DFT results

Compound & Symmetry & Functional & Density of states within about 0.2 eV of the Fermi level [states/eV per atom] \\
\hline
cubic YSn$_{2}$ & Fd$\bar{3}$m & DFT-PBE & 0.892 \\
orthorhombic AgCuNiSn & Pmn2$_{1}$ & DFT-PBEsol & 0.444 \\